DFT results

CuPdCa₂P₂ [P6̄m2, no. 187], Ag at the Pd position, 1/4 substitution / MS-PBEl (remark: doubtful: it includes the strain energy of another functional's geometry) / energy of substitution: 0.85 eV